bare Si(100), with buckled dimers (p(2×2)), Ta atom (bonded to 5 N) of intact adsorbed Ta(NMe2)5, coverage 0.85 per nm²; r2SCAN ΔSCF on r2SCAN+rVV10 geometries (remark: not checked against measurements; partly dissociated, with a bond stretched by over 18%; at best metastable, as a reacted form is lower; less sure, as electrons probably drifted into a level that the hole pulls down; less sure for a transition metal in a compound); core-level Ta 4f7/2 binding-energy shift (relative to Ta bonded to 5 N in gaseous Ta(NMe2)5) 1.43 eV; final-state (screening) part of the Ta 4f7/2 shift (relative to Ta bonded to 5 N in gaseous Ta(NMe2)5) -2.31 eV